First-principles data

When CsRbAgSb [P21/m] is calculated with DFT-PBEsol (remark: doubtful), the mean electron mass is 0.42 m_e.
When γ-tellurium(IV) oxide (+2% [001] uniaxial strain) is calculated with rVV10, the mean electron mass is 0.61 m_e.
We ran DFT-HSE06 on Pb3Sc4O9 [R3] and found that its mean electron mass is 0.43 m_e.
We ran DFT-PBEsol on ScSeTe [P-1] (remark: doubtful: the gap is so narrow that the bands may be inverted) and found that its mean electron mass is 0.45 m_e.